Relaxed structures from a DFT study of interstitial O near the interface of monoclinic HfO2(001) on amorphous SiO2

They can include metastable forms and reference structures, such as a clean host or a free molecule. Learned potentials proposed many of the starting structures, and made any amorphous part.

A periodic cell (Hf50O179Si39, charge +2, net moment 2 μB), relaxed in HSE06:
268
Lattice="11.4649 0 0 0.1224 11.5557 0 0 0 26.6217" pbc="T T T"
O 10.52 1.827 0.121
O 0.55 4.071 0.061
O 2.922 8.631 0.114
O 7.974 8.826 0.107
O 3.476 11.317 0.099
O 1.219 6.728 0.231
O 6.198 4.129 0.319
O 2.822 2.29 0.524
O 9.663 5.297 0.523
O 0.63 9.301 0.527
O 7.489 0.257 0.636
Hf 5.726 11.395 0.65
O 5.5 6.996 0.777
Hf 3.589 6.77 0.947
Hf 10.038 9.005 0.97
Hf 0.818 2.226 1.216
Hf 7.798 4.482 1.251
Hf 9.162 0.779 1.411
Hf 4.756 3.178 1.373
Hf 0.159 5.577 1.575
Hf 2.443 10.095 1.553
Hf 6.863 7.994 1.67
O 1.229 0.309 1.797
O 8.353 2.683 1.844
O 3.655 4.891 1.774
O 5.882 9.725 1.891
O 10.67 7.347 2.022
O 5.51 1.455 2.375
O 10.17 10.688 2.432
O 0.943 3.773 2.547
O 7.785 6.166 2.472
O 3.323 8.354 2.588
O 8.656 8.67 2.728
O 10.862 1.741 2.751
O 6.347 4.021 2.839
O 1.705 6.263 2.832
O 3.889 10.96 2.793
O 3.571 2.84 3.228
O 10.345 5.099 3.226
O 8.181 0.549 3.299
O 1.281 9.729 3.282
O 5.936 7.583 3.505
Hf 7.184 2.283 3.677
Hf 2.661 4.608 3.675
Hf 9.532 6.96 3.698
Hf 4.877 9.343 3.734
Hf 0.375 11.546 3.651
Hf 4.013 1.048 4.018
Hf 10.895 3.346 4.144
Hf 1.807 7.925 4.119
Hf 8.717 10.299 4.103
Hf 6.357 5.687 4.161
O 1.978 0.777 4.429
O 4.36 5.388 4.485
O 6.706 10.038 4.464
O 8.898 3 4.556
O 11.263 7.546 4.587
O 5.9 1.309 5.053
O 1.337 3.627 5.106
O 8.253 5.923 5.127
O 10.595 10.538 5.096
O 3.682 8.239 5.17
O 4.417 10.71 5.348
O 11.19 1.458 5.35
O 6.649 3.773 5.397
O 2.102 6.068 5.418
O 8.991 8.382 5.376
O 3.637 2.048 5.906
O 10.535 4.407 5.945
O 1.406 8.973 5.926
O 8.335 11.319 5.954
O 5.997 6.584 6.061
Hf 1.638 1.732 6.263
Hf 8.53 4.054 6.336
Hf 3.973 6.359 6.347
Hf 10.899 8.628 6.326
Hf 6.332 10.964 6.271
Hf 9.966 0.419 6.734
Hf 5.36 2.753 6.699
Hf 3.152 9.652 6.727
Hf 0.809 5.069 6.754
Hf 7.736 7.353 6.762
O 4.412 4.534 7.141
O 6.74 9.111 7.083
O 2.178 11.437 7.065
O 9.096 2.279 7.247
O 11.361 6.861 7.255
O 6.295 1.062 7.68
O 1.678 3.371 7.713
O 10.937 10.263 7.726
O 8.612 5.667 7.774
O 4.048 7.961 7.78
O 4.841 10.531 7.913
O 0.158 1.286 7.95
O 7.069 3.623 8.002
O 2.491 5.923 8.036
O 9.388 8.205 8.028
O 4.317 2.423 8.527
O 2.042 9.278 8.512
O 8.915 0.092 8.565
O 11.139 4.696 8.604
O 6.724 7.049 8.705
Hf 7.938 1.85 8.9
Hf 3.381 4.213 8.947
Hf 5.729 8.817 8.919
Hf 1.152 11.087 8.872
Hf 10.236 6.507 9.009
Hf 4.765 0.592 9.247
Hf 0.243 2.913 9.324
Hf 7.127 5.208 9.416
Hf 2.597 7.536 9.415
Hf 9.44 9.809 9.379
O 2.79 0.203 9.662
O 7.438 9.64 9.661
O 5.144 4.876 9.872
O 0.56 7.1 9.942
O 9.717 2.142 10.175
O 6.617 0.851 10.271
O 2.053 3.214 10.276
O 0.607 1.069 10.441
O 8.992 5.41 10.396
O 4.471 7.74 10.394
O 11.292 10.204 10.415
O 7.436 3.285 10.521
O 5.162 10.237 10.493
O 2.882 5.604 10.613
O 9.733 7.968 10.701
O 4.36 1.626 11.039
O 2.15 8.848 11.083
O 11.253 3.877 11.217
O 8.997 10.969 11.171
Hf 10.431 0.571 11.498
Hf 2.425 1.187 11.466
Hf 9.22 3.729 11.637
Hf 4.734 5.912 11.634
O 6.75 6.051 11.557
Hf 0.215 8.209 11.564
Hf 7.047 10.514 11.55
Hf 6.149 2.254 11.79
Hf 3.891 9.479 11.897
Hf 1.574 4.587 11.996
O 7.374 8.702 12.169
Hf 8.396 7.05 12.37
O 2.989 11.128 12.382
O 4.965 3.848 12.485
O 1.493 6.85 12.47
O 2.514 2.853 12.822
O 7.239 0.763 12.872
O 9.608 1.865 12.912
O 10.287 9.722 12.949
O 0.369 0.422 12.957
O 3.995 7.718 12.993
O 5.498 10.551 13.035
O 7.541 3.188 13.076
O 9.336 5.047 13.123
O 10.553 7.13 13.094
O 3.279 5.385 13.255
Si 3.961 3.087 13.549
Si 2.703 6.874 13.546
O 9.236 9.68 13.505
O 4.754 1.591 13.579
O 0.465 4.801 13.593
Si 8.179 1.841 13.716
Si 10.63 5.665 13.928
O 1.264 9.699 14.061
Si 5.027 0.052 14.217
O 8.17 7.162 14.353
Si 0.651 11.231 14.366
O 2.179 7.39 14.982
O 3.919 10.932 14.973
O 3.827 3.487 15.056
O 10.704 10.997 15.147
O 8.111 1.77 15.323
O 6.1 0.269 15.381
O 1.517 0.416 15.405
Si 1.435 8.758 15.418
O 10.495 5.496 15.522
Si 8.189 7.688 15.873
O 11.389 8.594 15.931
O 8.861 9.188 15.946
Si 2.83 11.124 16.131
Si 10.322 9.8 16.204
Si 6.809 1.401 16.285
O 6.687 7.786 16.415
O 5.88 2.719 16.493
Si 4.49 3.572 16.522
O 2.282 9.633 16.48
O 4.673 5.147 16.782
O 8.948 6.785 16.995
Si 10.258 5.85 17.09
O 3.301 0.332 17.392
O 3.388 2.959 17.517
O 0.079 6.653 17.642
O 4.494 7.719 17.639
O 7.158 0.757 17.714
O 10.47 10.408 17.656
Si 6.009 8.305 17.779
O 6.278 9.888 17.834
Si 4.127 6.16 17.932
O 2.547 6.015 18.098
O 10.077 4.63 18.175
Si 2.99 1.626 18.33
O 1.434 1.568 18.718
Si 7.01 11.035 18.713
Si 1.167 6.421 18.808
O 6.586 7.701 19.175
Si 10.075 10.595 19.208
O 4.907 5.681 19.257
O 8.458 10.624 19.322
O 3.962 1.591 19.591
O 1.355 7.77 19.648
O 10.653 0.4 19.689
Si 10.724 4.386 19.681
O 0.634 5.235 19.755
Si 0.374 1.46 19.947
O 5.959 11.313 19.899
O 11.08 2.865 20.024
O 10.73 9.375 20.042
Si 6.09 6.436 20.05
O 7.331 5.455 20.293
O 1.799 10.171 20.497
Si 0.743 8.934 20.557
Si 4.817 0.747 20.661
O 9.752 4.869 20.873
O 1.222 1.042 21.281
O 5.812 1.748 21.424
Si 8.295 5.011 21.512
O 5.441 6.833 21.486
Si 2.215 11.259 21.639
O 3.82 11.551 21.585
O 5.212 4.205 21.988
O 7.733 3.589 22.107
O 0.614 8.462 22.099
Si 6.234 2.997 22.329
Si 5.033 5.707 22.573
O 8.288 6.182 22.655
O 3.548 5.825 23.13
O 1.748 10.613 23.071
Si 0.796 9.324 23.447
O 6.055 2.429 23.848
O 6.013 5.84 23.853
Si 7.414 6.596 23.967
O 10.824 9.787 23.998
O 7.151 8.16 24.244
O 10.168 0.68 24.347
O 11.24 2.976 24.428
O 1.747 4.625 24.382
O 8.322 10.4 24.507
O 3.543 1.416 24.588
Si 3.248 5.145 24.571
O 1.391 8.392 24.622
O 10.759 5.502 24.764
Si 9.846 10.75 24.819
Si 4.832 2.404 24.877
O 4.185 3.87 24.944
Si 0.358 4.341 25.067
Si 11.115 1.606 25.218
O 8.185 6.02 25.278
Si 7.314 9.395 25.284
O 1.154 1.09 25.708
O 3.476 6.181 25.732
O 5.984 10.18 25.715
Si 9.715 6.204 25.766
Si 2.794 1.089 25.985
O 10.179 7.705 26.029
Si 1.424 8.205 26.212
O 5.244 1.806 26.354
O 10.001 10.757 26.444

A periodic cell (Hf50O179Si39, charge +1, net moment 1 μB), relaxed in HSE06:
268
Lattice="11.4649 0 0 0.1224 11.5557 0 0 0 26.6217" pbc="T T T"
O 10.52 1.827 0.121
O 0.547 4.073 0.064
O 2.909 8.633 0.106
O 7.968 8.831 0.111
O 3.476 11.319 0.101
O 1.202 6.732 0.221
O 6.197 4.136 0.323
O 2.815 2.293 0.525
O 9.663 5.297 0.527
O 0.622 9.306 0.521
O 7.485 0.263 0.627
Hf 5.72 11.401 0.673
O 5.484 7.009 0.776
Hf 3.575 6.775 0.963
Hf 10.032 9.009 0.977
Hf 0.814 2.228 1.226
Hf 7.796 4.482 1.258
Hf 9.155 0.782 1.413
Hf 4.758 3.183 1.387
Hf 0.158 5.58 1.584
Hf 2.439 10.095 1.557
Hf 6.855 7.991 1.676
O 1.228 0.31 1.794
O 8.354 2.685 1.843
O 3.655 4.894 1.776
O 5.887 9.729 1.897
O 10.665 7.349 2.018
O 5.506 1.451 2.373
O 10.165 10.689 2.421
O 7.778 6.167 2.469
O 0.942 3.775 2.55
O 3.321 8.357 2.584
O 8.652 8.667 2.725
O 10.859 1.742 2.751
O 6.345 4.016 2.843
O 1.713 6.268 2.825
O 3.89 10.961 2.792
O 3.574 2.844 3.234
O 10.346 5.103 3.228
O 8.172 0.549 3.288
O 1.281 9.731 3.281
O 5.929 7.581 3.503
Hf 7.186 2.285 3.692
Hf 2.66 4.611 3.69
Hf 9.529 6.963 3.707
Hf 4.877 9.347 3.746
Hf 0.376 11.551 3.658
Hf 4.011 1.05 4.03
Hf 1.807 7.927 4.13
Hf 8.711 10.3 4.103
Hf 10.895 3.348 4.157
Hf 6.354 5.687 4.173
O 1.978 0.781 4.425
O 4.359 5.385 4.489
O 6.701 10.033 4.466
O 8.899 2.998 4.556
O 11.264 7.548 4.58
O 5.899 1.314 5.05
O 1.341 3.63 5.108
O 8.252 5.927 5.12
O 10.59 10.545 5.077
O 3.682 8.244 5.17
O 11.196 1.464 5.347
O 6.652 3.776 5.404
O 2.104 6.07 5.418
O 8.993 8.385 5.373
O 4.419 10.715 5.353
O 3.639 2.046 5.912
O 10.536 4.403 5.948
O 1.405 8.969 5.928
O 8.328 11.331 5.927
O 5.993 6.589 6.057
Hf 1.64 1.733 6.28
Hf 10.897 8.62 6.336
Hf 6.33 10.964 6.286
Hf 8.529 4.053 6.355
Hf 3.97 6.358 6.366
Hf 9.958 0.421 6.724
Hf 5.363 2.753 6.719
Hf 3.153 9.649 6.742
Hf 0.812 5.061 6.773
Hf 7.734 7.352 6.772
O 4.412 4.536 7.149
O 6.744 9.118 7.089
O 2.18 11.436 7.057
O 9.1 2.281 7.248
O 11.364 6.856 7.25
O 6.281 1.056 7.678
O 1.684 3.358 7.716
O 10.931 10.269 7.692
O 8.609 5.669 7.756
O 4.042 7.955 7.782
O 4.834 10.524 7.922
O 0.153 1.28 7.953
O 7.076 3.611 8.011
O 2.486 5.919 8.044
O 9.394 8.196 8.023
O 8.874 0.073 8.504
O 4.319 2.428 8.537
O 2.045 9.283 8.52
O 11.163 4.69 8.604
O 6.718 7.043 8.692
Hf 7.955 1.843 8.926
Hf 5.726 8.813 8.936
Hf 1.145 11.094 8.876
Hf 3.374 4.212 8.965
Hf 10.251 6.503 9.032
Hf 4.755 0.593 9.266
Hf 0.217 2.897 9.356
Hf 7.144 5.211 9.432
Hf 2.569 7.538 9.444
Hf 9.429 9.822 9.356
O 2.772 0.224 9.666
O 7.435 9.607 9.669
O 5.149 4.88 9.873
O 0.553 7.112 9.948
O 9.715 2.129 10.166
O 6.603 0.853 10.27
O 2.043 3.204 10.285
O 9.031 5.326 10.324
O 11.29 10.204 10.331
O 4.466 7.745 10.4
O 0.579 1.048 10.473
O 7.421 3.277 10.534
O 5.165 10.248 10.497
O 2.894 5.598 10.621
O 9.724 7.941 10.712
O 4.351 1.627 11.057
O 2.148 8.844 11.114
O 8.95 11.022 11.067
O 11.258 3.873 11.229
Hf 2.402 1.177 11.499
O 6.797 6.055 11.526
Hf 10.472 0.424 11.589
Hf 9.22 3.711 11.631
Hf 4.783 5.915 11.63
Hf 0.198 8.226 11.634
Hf 7.058 10.491 11.574
Hf 6.152 2.234 11.8
Hf 3.921 9.457 11.907
Hf 1.576 4.587 12
O 7.154 8.647 12.153
Hf 8.426 7.187 12.441
O 3.023 11.112 12.368
O 5.001 3.861 12.488
O 1.503 6.828 12.476
O 10.468 9.813 12.665
O 2.531 2.866 12.829
O 7.236 0.739 12.882
O 9.634 1.792 12.925
O 0.515 0.488 12.98
O 4.007 7.699 13.011
O 7.582 3.154 13.078
O 9.341 5.075 13.083
O 9.298 9.442 13.085
O 5.486 10.564 13.059
O 10.587 7.133 13.157
O 3.292 5.365 13.265
Si 3.976 3.124 13.544
O 4.765 1.617 13.592
O 0.467 4.78 13.611
Si 2.713 6.854 13.551
Si 8.204 1.795 13.712
Si 10.628 5.646 13.925
O 1.317 9.706 14.079
Si 5.013 0.074 14.224
O 8.12 7.117 14.393
Si 0.672 11.225 14.359
O 2.176 7.374 14.986
O 3.888 10.991 14.985
O 10.671 10.992 15.03
O 3.856 3.51 15.06
O 8.126 1.74 15.324
O 6.079 0.275 15.402
Si 1.449 8.752 15.424
O 1.46 0.375 15.498
O 10.454 5.461 15.523
Si 8.185 7.704 15.88
O 11.394 8.624 15.928
O 8.838 9.204 15.85
Si 10.293 9.82 16.105
Si 2.817 11.107 16.166
Si 6.821 1.4 16.281
O 5.916 2.735 16.496
Si 4.522 3.576 16.519
O 6.697 7.788 16.463
O 2.321 9.594 16.499
O 4.705 5.148 16.807
O 8.988 6.846 17.012
Si 10.261 5.859 17.081
O 3.291 0.306 17.437
O 3.421 2.947 17.506
O 0.117 6.624 17.608
O 10.405 10.453 17.562
O 7.158 0.767 17.721
O 4.497 7.718 17.672
Si 6.007 8.316 17.81
O 6.263 9.9 17.854
Si 4.145 6.153 17.953
O 2.569 5.985 18.122
O 10.056 4.658 18.189
Si 3.002 1.632 18.331
O 1.444 1.618 18.714
Si 7.012 11.048 18.717
Si 1.178 6.406 18.8
Si 10.077 10.605 19.13
O 6.583 7.725 19.214
O 4.922 5.684 19.283
O 8.463 10.628 19.314
O 10.668 0.4 19.624
O 3.966 1.609 19.602
O 1.363 7.758 19.639
Si 10.711 4.394 19.685
O 0.627 5.233 19.756
Si 0.368 1.47 19.922
O 10.751 9.379 19.946
O 5.97 11.331 19.914
O 11.054 2.865 20.019
Si 6.094 6.451 20.077
O 7.339 5.472 20.314
Si 0.741 8.939 20.52
O 1.806 10.168 20.477
Si 4.817 0.758 20.668
O 9.755 4.873 20.893
O 1.206 1.036 21.259
O 5.804 1.756 21.445
Si 8.298 5.02 21.532
O 5.442 6.843 21.512
O 3.688 0 21.579
Si 2.206 11.259 21.621
O 5.211 4.214 22.001
O 7.73 3.596 22.12
O 0.579 8.483 22.067
Si 6.231 3.006 22.346
Si 5.03 5.713 22.592
O 8.287 6.187 22.677
O 3.542 5.835 23.14
O 1.734 10.612 23.051
Si 0.775 9.328 23.429
O 6.055 2.441 23.864
O 6.01 5.841 23.871
Si 7.408 6.603 23.987
O 10.804 9.794 23.979
O 10.162 0.684 24.347
O 7.14 8.166 24.255
O 11.24 2.975 24.431
O 1.735 4.634 24.381
O 8.309 10.406 24.507
O 3.543 1.42 24.594
Si 3.236 5.151 24.581
O 1.371 8.399 24.609
O 10.745 5.497 24.765
Si 9.834 10.754 24.816
Si 4.827 2.411 24.89
O 4.175 3.875 24.942
Si 0.35 4.342 25.074
Si 11.114 1.603 25.222
O 8.177 6.026 25.296
Si 7.303 9.404 25.296
O 1.153 1.082 25.701
O 3.463 6.185 25.742
O 5.974 10.189 25.724
Si 9.711 6.207 25.775
Si 2.791 1.09 25.991
O 10.172 7.711 26.023
Si 1.411 8.209 26.203
O 5.238 1.815 26.363
O 9.996 10.756 26.437

A periodic cell (Hf50O179Si39), relaxed in HSE06:
268
Lattice="11.4649 0 0 0.1224 11.5557 0 0 0 26.6217" pbc="T T T"
O 10.511 1.836 0.119
O 0.541 4.083 0.062
O 2.89 8.641 0.098
O 7.952 8.842 0.113
O 3.465 11.323 0.102
O 1.181 6.742 0.207
O 6.166 4.146 0.308
O 2.795 2.296 0.524
O 9.652 5.3 0.534
O 0.604 9.314 0.515
O 7.47 0.263 0.626
Hf 5.703 11.411 0.681
O 5.459 7.012 0.787
Hf 3.546 6.78 0.968
Hf 10.014 9.018 0.979
Hf 0.799 2.233 1.23
Hf 7.768 4.489 1.244
Hf 9.139 0.789 1.412
Hf 4.739 3.192 1.394
Hf 0.143 5.59 1.588
Hf 2.422 10.099 1.559
Hf 6.834 7.998 1.679
O 1.214 0.319 1.795
O 8.327 2.689 1.815
O 3.622 4.891 1.764
O 5.863 9.735 1.89
O 10.647 7.357 2.011
O 5.484 1.451 2.363
O 10.146 10.693 2.411
O 7.76 6.168 2.463
O 0.927 3.777 2.552
O 3.301 8.363 2.572
O 8.632 8.671 2.724
O 10.841 1.746 2.751
O 6.32 4.022 2.822
O 1.701 6.277 2.813
O 3.868 10.965 2.799
O 10.353 5.12 3.24
O 8.162 0.561 3.288
O 3.564 2.852 3.252
O 1.263 9.737 3.279
O 5.918 7.593 3.502
Hf 0.233 0.001 3.665
Hf 7.164 2.293 3.682
Hf 2.633 4.616 3.699
Hf 9.513 6.973 3.715
Hf 4.855 9.352 3.75
Hf 3.984 1.05 4.045
Hf 1.781 7.932 4.132
Hf 8.688 10.304 4.107
Hf 10.881 3.35 4.164
Hf 6.343 5.693 4.166
O 1.955 0.775 4.438
O 8.875 3.042 4.508
O 4.343 5.405 4.457
O 6.675 10.043 4.459
O 11.241 7.565 4.572
O 5.879 1.325 5.031
O 1.326 3.626 5.117
O 8.238 5.937 5.117
O 10.571 10.551 5.061
O 3.657 8.25 5.151
O 11.176 1.466 5.352
O 6.625 3.787 5.375
O 2.081 6.066 5.405
O 8.969 8.392 5.378
O 4.4 10.713 5.366
O 3.617 2.01 5.943
O 1.385 8.952 5.936
O 8.307 11.299 5.929
O 10.515 4.385 5.962
O 5.979 6.586 6.047
Hf 1.613 1.707 6.317
Hf 8.5 4.06 6.341
Hf 3.955 6.358 6.345
Hf 6.31 10.963 6.298
Hf 10.87 8.625 6.354
Hf 9.94 0.417 6.731
Hf 5.346 2.764 6.703
Hf 3.126 9.646 6.749
Hf 0.786 5.05 6.784
Hf 7.711 7.361 6.795
O 8.998 2.244 7.133
O 4.351 4.527 7.107
O 6.715 9.129 7.109
O 2.136 11.404 7.067
O 11.336 6.847 7.236
O 6.228 1.053 7.643
O 1.681 3.345 7.73
O 4.021 7.942 7.745
O 10.903 10.274 7.667
O 8.585 5.665 7.769
O 0.13 1.27 7.975
O 7.042 3.637 7.974
O 2.462 5.92 8.02
O 9.371 8.19 8.031
O 4.79 10.52 7.962
O 8.827 0.089 8.505
O 2.041 9.254 8.543
O 4.395 2.494 8.564
O 11.195 4.703 8.631
O 6.673 7.055 8.681
Hf 7.93 1.888 8.898
Hf 3.343 4.185 8.962
Hf 5.658 8.816 8.959
Hf 1.165 11.073 8.961
Hf 10.252 6.504 9.062
Hf 4.743 0.631 9.268
Hf 9.373 9.85 9.337
Hf 0.193 2.862 9.388
Hf 7.115 5.216 9.419
Hf 2.498 7.468 9.387
O 2.73 0.542 9.561
O 7.38 9.551 9.728
O 5.094 4.956 9.819
O 9.656 2.43 9.876
O 0.533 7.167 9.926
O 6.612 0.878 10.24
O 11.221 10.106 10.216
O 2.054 3.159 10.337
O 8.975 5.364 10.382
O 4.343 7.784 10.372
O 7.347 3.322 10.513
O 0.482 1.003 10.577
O 2.815 5.597 10.587
O 5.147 10.271 10.563
O 9.652 7.872 10.73
O 2.273 10.321 10.86
O 4.35 1.608 11.08
O 8.982 10.974 11.104
O 11.271 3.87 11.257
O 2 8.981 11.315
O 6.705 6.151 11.496
Hf 2.375 1.191 11.558
Hf 9.23 3.632 11.573
Hf 4.702 5.972 11.583
Hf 7.095 10.473 11.616
Hf 11.429 8.251 11.75
Hf 6.146 2.228 11.795
Hf 10.755 11.546 11.829
Hf 1.568 4.595 12.006
Hf 3.916 9.675 12.039
O 5.01 3.927 12.422
Hf 8.374 7.016 12.407
O 7.588 8.772 12.373
O 1.471 6.965 12.465
O 10.943 9.851 12.741
O 7.237 0.695 12.807
O 9.672 1.64 12.817
O 2.56 2.912 12.831
O 3.473 11.479 12.874
O 7.655 3.083 13.02
O 3.987 7.804 12.96
O 0.782 0.574 13.103
O 9.377 4.948 13.074
O 5.564 10.426 13.129
O 3.281 5.466 13.187
O 10.46 7.09 13.219
Si 4.026 3.179 13.511
Si 2.703 6.951 13.517
O 4.854 1.736 13.605
Si 8.257 1.698 13.628
O 0.514 4.864 13.638
Si 10.592 5.587 13.947
Si 4.789 0.055 14.105
O 1.63 9.789 14.235
O 8.034 6.915 14.373
Si 0.878 11.258 14.46
O 3.901 3.671 14.999
O 2.278 7.38 15.017
O 10.84 11.021 15.069
O 6.003 0.323 15.218
O 8.165 1.644 15.238
O 3.996 10.858 15.224
O 10.397 5.35 15.536
Si 1.576 8.756 15.507
O 8.934 9.122 15.529
O 1.589 0.383 15.683
Si 8.203 7.673 15.769
O 11.48 8.589 15.85
Si 10.344 9.754 15.971
Si 6.79 1.358 16.123
O 5.971 2.753 16.38
O 6.754 7.854 16.429
Si 2.897 11.036 16.356
Si 4.581 3.582 16.451
O 2.335 9.539 16.71
O 4.764 5.125 16.864
O 9.03 6.902 16.959
Si 10.237 5.842 17.066
O 3.476 2.875 17.383
O 10.261 10.252 17.488
O 7.118 0.744 17.585
O 0.137 6.554 17.559
O 3.328 0.234 17.658
O 4.544 7.688 17.658
Si 6.045 8.308 17.787
O 6.242 9.893 17.874
Si 4.17 6.138 17.973
O 2.59 5.984 18.144
O 9.983 4.685 18.212
Si 3.03 1.673 18.345
O 1.46 1.746 18.681
Si 6.982 11.097 18.652
Si 1.167 6.361 18.779
Si 10.034 10.58 19.037
O 6.625 7.698 19.188
O 4.916 5.697 19.332
O 8.433 10.709 19.289
O 10.71 0.377 19.389
O 1.271 7.712 19.634
O 3.948 1.786 19.655
Si 10.675 4.375 19.678
O 0.62 5.168 19.718
Si 0.342 1.471 19.821
O 5.934 11.447 19.828
O 10.7 9.404 19.94
O 10.963 2.827 19.982
Si 6.117 6.457 20.084
O 7.353 5.467 20.332
O 1.784 10.119 20.437
Si 0.683 8.922 20.496
Si 4.787 0.828 20.641
O 9.767 4.869 20.923
O 1.137 0.993 21.172
O 3.645 0.015 21.494
O 5.784 1.747 21.502
O 5.48 6.862 21.527
Si 8.305 5.014 21.553
Si 2.169 11.242 21.551
O 5.219 4.228 22.008
O 7.732 3.591 22.138
O 0.529 8.486 22.053
Si 6.227 3.014 22.369
Si 5.036 5.729 22.593
O 8.286 6.18 22.701
O 1.713 10.615 22.999
O 3.543 5.852 23.129
Si 0.752 9.34 23.405
O 6.055 2.473 23.895
O 5.998 5.849 23.887
Si 7.398 6.608 24.003
O 10.789 9.817 23.966
O 10.143 0.702 24.346
O 7.136 8.173 24.26
O 11.25 2.98 24.429
O 1.713 4.678 24.369
O 8.293 10.417 24.504
O 3.534 1.428 24.595
Si 3.221 5.176 24.573
O 1.352 8.423 24.595
O 10.716 5.494 24.767
Si 9.819 10.768 24.812
Si 4.81 2.429 24.899
O 4.141 3.886 24.933
Si 0.34 4.356 25.074
Si 11.108 1.61 25.221
O 8.155 6.029 25.319
Si 7.289 9.417 25.299
O 1.142 1.075 25.693
O 3.453 6.207 25.734
O 5.959 10.199 25.72
Si 9.696 6.212 25.784
Si 2.779 1.094 25.991
O 10.153 7.718 26.017
Si 1.393 8.222 26.192
O 5.216 1.827 26.369
O 9.983 10.765 26.43
